DFT results

B1WC gives Mg5HgS4Se2 (P3m1) (-4.5% biaxial strain in the (11-20) plane, other dimensions held) a strong optical absorption onset E_onset at 10 μm⁻¹ of 4.346 eV, a reflectance at 589 nm of 14.96 %, a n at 589 nm of 2.261, an imaginary refractive index (589 nm) of 0.000, a n at 193 nm of 2.933 and an imaginary refractive index (193 nm) of 0.740.
hybrid DFT (HSE06) predicts that Bi2Sr2O7 (C2/m, No. 12) (on the lattice of Ba2Bi2O7) has a strong optical absorption onset E_onset at 10 μm⁻¹ of 2.806 eV, a reflectance at 589 nm of 12.73 %, a n at 589 nm of 2.110, an imaginary refractive index (589 nm) of 0.000, a n at 193 nm of 1.823 and an imaginary refractive index (193 nm) of 0.629.
DFT (PBEsol) predicts that FrKGaAgCl6 (F-43m) (on the lattice of FrKScAgCl6) has a strong optical absorption onset E_onset at 10 μm⁻¹ of 2.928 eV, a reflectance at 589 nm of 14.17 %, a n at 589 nm of 2.190, an imaginary refractive index (589 nm) of 0.175, a n at 193 nm of 2.110 and an imaginary refractive index (193 nm) of 0.671.
LAK gives PbSnAu6Rb2 (R3m, No. 160) (remark: doubtful: so small a gap may close between the k-points) a strong optical absorption onset E_onset at 10 μm⁻¹ of 0.732 eV, a reflectance at 589 nm of 44.67 %, a n at 589 nm of 2.682, an imaginary refractive index (589 nm) of 2.415, a n at 193 nm of 1.027 and an imaginary refractive index (193 nm) of 1.390.
TASK gives cinnabar-type HgSe (P3221) a strong optical absorption onset E_onset at 10 μm⁻¹ of 2.672 eV, a reflectance at 589 nm of 28.87 %, a n at 589 nm of 3.320, an imaginary refractive index (589 nm) of 0.097, a n at 193 nm of 1.058 and an imaginary refractive index (193 nm) of 1.378. As measured, HgSe (F-43m) has a refractive index of 3.46 (at 589 nm).
DFT (r2SCAN) predicts that double perovskite Sr2AlTaO6 (Fm-3m) (+1% uniaxial strain along [110]) has a strong optical absorption onset E_onset at 10 μm⁻¹ of 4.853 eV, a reflectance at 589 nm of 12.64 %, a n at 589 nm of 2.103, an imaginary refractive index (589 nm) of 0.000, a n at 193 nm of 1.638 and an imaginary refractive index (193 nm) of 0.816.
GW (G₀W₀@r2SCAN) predicts that InAgOS (P21/c, No. 14) has a strong optical absorption onset E_onset at 10 μm⁻¹ of 2.822 eV, a reflectance at 589 nm of 21.22 %, a n at 589 nm of 2.658, an imaginary refractive index (589 nm) of 0.341, a n at 193 nm of 2.090 and an imaginary refractive index (193 nm) of 1.602.
DFT (PBEsol) gives TaGaPb4O8 (Cmmm, No. 65) (on the lattice of Ba4GaTaO8) a strong optical absorption onset E_onset at 10 μm⁻¹ of 2.770 eV, a reflectance at 589 nm of 28.16 %, a n at 589 nm of 3.222, an imaginary refractive index (589 nm) of 0.339, a n at 193 nm of 1.949 and an imaginary refractive index (193 nm) of 2.095.
GW (G₀W₀@r2SCAN) predicts that orthorhombic perovskite yttrium scandate (-1% uniaxial strain along [001]) has a strong optical absorption onset E_onset at 10 μm⁻¹ of 7.213 eV, a reflectance at 589 nm of 10.60 %, a n at 589 nm of 1.966, an imaginary refractive index (589 nm) of 0.000, a n at 193 nm of 2.391 and an imaginary refractive index (193 nm) of 0.000.
DFT (PBEsol) predicts that ordered Si0.5Ge0.5 (P-4m2, No. 115) has a strong optical absorption onset E_onset at 10 μm⁻¹ of 1.851 eV, a reflectance at 589 nm of 47.96 %, a n at 589 nm of 5.232, an imaginary refractive index (589 nm) of 1.175, a n at 193 nm of 0.733 and an imaginary refractive index (193 nm) of 2.602.
DFT (r2SCAN) predicts that FeSi-type RuGe (+0.75% uniaxial strain along [001]) has a strong optical absorption onset E_onset at 10 μm⁻¹ of 0.787 eV, a reflectance at 589 nm of 54.14 %, a n at 589 nm of 5.091, an imaginary refractive index (589 nm) of 2.703, a n at 193 nm of 2.598 and an imaginary refractive index (193 nm) of 2.648.
hybrid DFT (HSE06) gives ordered Mg2Si0.75Ge0.25O4 (Pm, No. 6) a strong optical absorption onset E_onset at 10 μm⁻¹ of 7.181 eV, a reflectance at 589 nm of 5.489 %, a n at 589 nm of 1.612, an imaginary refractive index (589 nm) of 0.000, a n at 193 nm of 1.809 and an imaginary refractive index (193 nm) of 0.002.
hybrid DFT (HSE06) gives Ta2Mg2O7 (C2/m, No. 12) (-1.5% uniaxial strain along [100], other dimensions held) a strong optical absorption onset E_onset at 10 μm⁻¹ of 6.103 eV, a reflectance at 589 nm of 8.972 %, a n at 589 nm of 1.855, an imaginary refractive index (589 nm) of 0.000, a n at 193 nm of 2.519 and an imaginary refractive index (193 nm) of 0.440.
DFT (r2SCAN) gives Ag3Na3Sb2 (R-3m, No. 166) a strong optical absorption onset E_onset at 10 μm⁻¹ of 1.349 eV, a reflectance at 589 nm of 49.77 %, a n at 589 nm of 3.934, an imaginary refractive index (589 nm) of 2.642, a n at 193 nm of 0.888 and an imaginary refractive index (193 nm) of 1.578.
SOGGA11-X gives Tl4CdHgSi2Te8 (P-42m) a strong optical absorption onset E_onset at 10 μm⁻¹ of 3.019 eV, a reflectance at 589 nm of 26.60 %, a n at 589 nm of 3.130, a n at 193 nm of 1.890 and an imaginary refractive index (193 nm) of 2.372.
DFT (PBEsol) gives VRb2SeCl5 (I4mm, No. 107) a strong optical absorption onset E_onset at 10 μm⁻¹ of 1.441 eV, a reflectance at 589 nm of 33.97 %, a n at 589 nm of 2.195, an imaginary refractive index (589 nm) of 1.757, a n at 193 nm of 1.592 and an imaginary refractive index (193 nm) of 0.364.
revM11 predicts that Zn3BeSe2Te2 (Pmm2, No. 25) has a strong optical absorption onset E_onset at 10 μm⁻¹ of 7.511 eV, a reflectance at 589 nm of 12.27 %, a n at 589 nm of 2.079, an imaginary refractive index (589 nm) of 0.000, a n at 193 nm of 2.496 and an imaginary refractive index (193 nm) of 0.000.
PBE0-1/3 gives MnAg2SO6 (R3, No. 146) a strong optical absorption onset E_onset at 10 μm⁻¹ of 4.995 eV, a reflectance at 589 nm of 13.04 %, a n at 589 nm of 2.131, an imaginary refractive index (589 nm) of 0.000, a n at 193 nm of 2.152 and an imaginary refractive index (193 nm) of 1.006.
hybrid DFT (HSE06) predicts that BaAs3 (P21/c, No. 14) (on the lattice of BaP3) has a strong optical absorption onset E_onset at 10 μm⁻¹ of 1.869 eV, a reflectance at 589 nm of 40.54 %, a n at 589 nm of 4.308, an imaginary refractive index (589 nm) of 0.897, a n at 193 nm of 2.045 and an imaginary refractive index (193 nm) of 2.517.
GW (G₀W₀@HSE06) gives YScCu2Te4 (P2/m) a strong optical absorption onset E_onset at 10 μm⁻¹ of 2.023 eV, a reflectance at 589 nm of 38.27 %, a n at 589 nm of 4.126, an imaginary refractive index (589 nm) of 0.678, a n at 193 nm of 2.067 and an imaginary refractive index (193 nm) of 1.724.
evGW0@r2SCAN gives ordered Sr0.5Ca0.5ZrO3 (P4/mmm, No. 123) a strong optical absorption onset E_onset at 10 μm⁻¹ of 6.356 eV, a reflectance at 589 nm of 10.41 %, a n at 589 nm of 1.953, an imaginary refractive index (589 nm) of 0.000, a n at 193 nm of 2.659 and an imaginary refractive index (193 nm) of 0.188.
DD-r2SCANH predicts that bismuth oxyselenide (I4/mmm, No. 139) has a strong optical absorption onset E_onset at 10 μm⁻¹ of 2.324 eV, a reflectance at 589 nm of 37.18 %, a n at 589 nm of 4.124, an imaginary refractive index (589 nm) of 0.031, a n at 193 nm of 1.572 and an imaginary refractive index (193 nm) of 2.649.
DFT (PBEsol) gives Y2Sr2O5 (P4/mmm, No. 123) (on the lattice of Sr2Sc2O5) a strong optical absorption onset E_onset at 10 μm⁻¹ of 4.526 eV, a reflectance at 589 nm of 13.92 %, a n at 589 nm of 2.190, an imaginary refractive index (589 nm) of 0.000, a n at 193 nm of 2.273 and an imaginary refractive index (193 nm) of 1.000.
DFT (PBEsol) gives AgY5Se8 (I-4, No. 82) (+2.25% shear strain between [001] and [100]) a strong optical absorption onset E_onset at 10 μm⁻¹ of 1.988 eV, a reflectance at 589 nm of 39.62 %, a n at 589 nm of 4.297, an imaginary refractive index (589 nm) of 0.638, a n at 193 nm of 1.779 and an imaginary refractive index (193 nm) of 2.252.
DFT (r2SCAN) predicts that ordered Hf0.5Ti0.5GeO4 (I-4, No. 82) (-0.8% biaxial strain in the (001) plane) has a strong optical absorption onset E_onset at 10 μm⁻¹ of 3.251 eV, a reflectance at 589 nm of 16.21 %, a n at 589 nm of 2.348, an imaginary refractive index (589 nm) of 0.000, a n at 193 nm of 2.332 and an imaginary refractive index (193 nm) of 1.125.
DFT (PBEsol) gives ordered Ba2AlGeAs0.5P0.5 (Pm, No. 6) a strong optical absorption onset E_onset at 10 μm⁻¹ of 0.767 eV and an imaginary refractive index (193 nm) of 1.849.
hybrid DFT (HSE06) predicts that gamma-tellurium dioxide (P212121, No. 19) (+1% uniaxial strain along [001]) has a strong optical absorption onset E_onset at 10 μm⁻¹ of 4.704 eV, a reflectance at 589 nm of 11.61 %, a n at 589 nm of 2.034, an imaginary refractive index (589 nm) of 0.000, a n at 193 nm of 2.161 and an imaginary refractive index (193 nm) of 0.950. Experimentally, unstrained TeO2 (phase not stated) has a refractive index of 2.26 (at 633 nm, circularly polarised light).
HSE06+D3(BJ) gives InLuS3 (Cmc21, No. 36) a strong optical absorption onset E_onset at 10 μm⁻¹ of 3.950 eV, a reflectance at 589 nm of 17.81 %, a n at 589 nm of 2.461, an imaginary refractive index (589 nm) of 0.000, a n at 193 nm of 2.325 and an imaginary refractive index (193 nm) of 1.473.
DFT (r2SCAN) predicts that ZnPb3O4 (Amm2) has a strong optical absorption onset E_onset at 10 μm⁻¹ of 2.144 eV, a reflectance at 589 nm of 24.23 %, a n at 589 nm of 2.861, an imaginary refractive index (589 nm) of 0.444, a n at 193 nm of 1.836 and an imaginary refractive index (193 nm) of 1.484.
HSE12s gives magnesium boron nitride (P4/mmm, No. 123) (+1% biaxial strain in the (001) plane) a strong optical absorption onset E_onset at 10 μm⁻¹ of 4.703 eV, a reflectance at 589 nm of 11.89 %, a n at 589 nm of 2.052, an imaginary refractive index (589 nm) of 0.032, a n at 193 nm of 2.237 and an imaginary refractive index (193 nm) of 0.449.
hybrid DFT (HSE06) gives LuInGe2O7 (C2/m, No. 12) (on the lattice of InScGe2O7) (remark: doubtful: a control may not isolate what it is meant to, or may not be quite as described) a strong optical absorption onset E_onset at 10 μm⁻¹ of 5.971 eV.
MS1 predicts that Pb3MgS2SeTe (I4mm, No. 107) (+1.6% uniaxial strain along [110], other dimensions held) has a strong optical absorption onset E_onset at 10 μm⁻¹ of 1.627 eV, a reflectance at 589 nm of 46.21 %, a n at 589 nm of 4.649, an imaginary refractive index (589 nm) of 1.632, a n at 193 nm of 1.234 and an imaginary refractive index (193 nm) of 1.818.